Within r2SCAN meta-GGA, Na2HfF6 in P-62m is found to have a total magnetic moment per atom of 0.00 μB/atom.

NaFe₂Al₃O₉ in P3̄ was studied in r2SCAN meta-GGA, where its maximum magnetic moment on an individual atom equals 3.79 Bohr magnetons, its magnetisation μ_0M equals 0.00 T and its min(E_non-FM) − E_FM equals -97 meV per magnetic atom.

WMoCl₆ in P3̄1c was studied in r2SCAN+U+rVV10, where its mean atomic volume equals 24.1 Å^3/atom.

BaSbO₃ in Fm3̄m (gap: HSE06, wavelength: 589, thickness: 500) was studied in an independent-particle absorption spectrum (r2SCAN, shifted to HSE06's gap), where its computed energy of the absorption threshold above the fundamental gap equals 1.23 eV, its variation of the optical absorption onset with polarisation equals 0.00 eV, its abs. coeff. (589 nm) equals 0.00 per μm, its theoretical maximum solar cell efficiency for a film 500 nm thick equals 4.1 %, its real refractive index (589 nm) equals 2.67 and its double refraction for 589 nm light equals 0.000.

KAg₃HfS₄ in P4̄3m was studied in r2SCAN meta-GGA, where its E_f equals -0.92 eV per atom.

KCu₃O₂ in P3̄m1 was studied in r2SCAN+rVV10, where its mean atomic volume equals 17.3 Å^3/atom.

ZrAuGa in P6̄m2 was studied in GGA-PBE, where its G equals 61 GPa and its Young's modulus E equals 157 GPa.

orthorhombic InS was studied in r2SCAN+rVV10, where its G equals 22 GPa and its Young's modulus E equals 54 GPa.

Within r2SCAN meta-GGA, Mn₂TiTcO₆ in R3 is found to have a ρ of 5.36 g cm⁻³, a signed distance to the hull of all other phases (positive above) of 10 meV/atom and a cohesive energy E_c of 5.75 eV per atom.

LiSc₂Si₂ in P4/mbm was studied in GGA-PBE, where its mean atomic volume equals 18.1 Å^3/atom.

Ca2HfGeO6 in P21/c was studied in GGA-PBE, where its ρ equals 5.98 g cm⁻³, its signed distance to the hull of all other phases (positive above) equals 56 meV/atom and its cohesive energy E_c equals 6.05 eV per atom.

Within r2SCAN meta-GGA, Mg₂TcO₄ in Imma is found to have an E_f of -2.40 eV per atom.

alpha-B₆O was studied in HSE06 hybrid DFT, where its computed direct band gap equals 2.82 eV.

Within r2SCAN+D4, LiClO₄·3H₂O in P6₃mc is found to have a computed direct band gap of 6.40 eV.

Within GGA-PBE, AuO(IO₃) in Cc is found to have a ρ of 5.18 g cm⁻³, a signed distance to the hull of all other phases (positive above) of 74 meV/atom and a cohesive energy E_c of 2.92 eV per atom.

Within r2SCAN+U, FeOsO₄ in P2/c is found to have a mean atomic volume of 11.9 Å^3/atom.

RbBaAlF6 in F-43m (start: r²SCAN) was studied in GW (G0W0@r2SCAN), where its computed E_gap equals 12.49 eV.

Within r2SCAN+U, MnCrCl₄ in P2₁2₁2 is found to have a ρ of 3.02 g cm⁻³.

Within HSE06 hybrid DFT, K₇As₃ in R3̄m is found to have a total magnetic moment per atom of 0.00 μB/atom.

Within HSE06 hybrid DFT, Ba₃Si₂O₇ in R3m is found to have a total magnetic moment per atom of 0.00 μB/atom.

Ba₂CoMnO₆ in Pmma (double counting: following, kelvin: 600) was studied in PBEsol+DMFT at 600 K, where its magnetic-ion contribution to the states at the poorer edge of that gap equals 0.0 %.

Within r2SCAN+rVV10, V₃TeBr₇ in P3m1 is found to have a total magnetic moment per atom of 0.55 μB/atom.

Ni₂PtZn₅ in I4/mmm was studied in r2SCAN meta-GGA, where its E_f equals -0.34 eV per atom.

Ca2EuPt3P3 in P-62m was studied in GGA-PBE, where its maximum magnetic moment on an individual atom equals 6.61 Bohr magnetons, its magnetisation μ_0M equals 0.42 T, its magnitude of the spin polarisation of the Fermi-level density of states equals 36 % and its min(E_non-FM) − E_FM equals 4 meV per magnetic atom.